CrFe4 (space group C2/m); MACE-MPA-0 (machine-learned potential); bulk modulus: 186 GPa
ordered InP0.5As0.5 (space group P-4m2); DFT (r2SCAN); bulk modulus: 63 GPa
4H-Ge (space group P6_3/mmc); vdW-DF-cx; bulk modulus: 63 GPa; vs experimental value: Ge (4-coordinated, Fd-3m): bulk modulus = 75 GPa
CaFeH3 (space group Pm-3m); SevenNet-l3i5 (machine-learned potential); bulk modulus: 113 GPa